Calculated properties

* amorphous InGaZnO4 (cooled at 270 K/ps), In atom (with a share of the trapped electrons; neighbours O at 2.22, 2.24 and 2.36 Å; nearest metal Ga at 3.05 Å; 2.69 Å from the defect) at interstitial H (charge -1; as a hydroxyl; nearest metals Zn at 2.5 Å, In at 2.5 Å, In at 2.7 Å, Zn at 2.7 Å and Zn at 2.8 Å): r2SCAN ΔSCF (remark: not checked against measurements; a learned potential made the glass; the structure isn't a minimum in HSE06; it may ionize in a larger cell; metals trap two of the electrons, and in HSE06 such forms are almost never as stable as charge +1; includes a lasting rearrangement of the glass; without the cell's charged background, about 0.2 eV higher per unit of positive charge) In 3d core-level binding energy shift relative to the In average in the defect-free film -0.73 eV
* a-InGaZnO (In:Ga:Zn = 3:1:1), In atom (with a share of the trapped electrons; neighbours O at 2.08, 2.26, 2.30 and 2.30 Å; nearest metal Zn at 2.89 Å; 1.92 Å from the defect) at an O vacancy (charge 0; the missing O was bonded to 2 In and 1 Zn; nearest metals In at 1.7 Å, Zn at 1.8 Å, In at 1.9 Å, In at 3.3 Å and Zn at 3.3 Å): HSE06 ΔSCF on r2SCAN geometries (remark: not checked against measurements; a learned potential made the glass; it may ionize in a larger cell; includes a lasting rearrangement of the glass) In 3d core-level binding energy shift relative to the In average in the defect-free film -0.93 eV